DFT results

* Tl2Mo2O7 (P-1): r2SCAN+rVV10 net spin moment 0.0 μ_B/atom
* PbAsTe (#164): vdW-DF3-opt2 net spin moment 0.0 μ_B/atom
* Li2TlAs (R3m): r2SCAN net spin moment 0.0 μ_B/atom
* DyRhBi (#189): r2SCAN (remark: 4f moments left out) net spin moment 0.0 μ_B/atom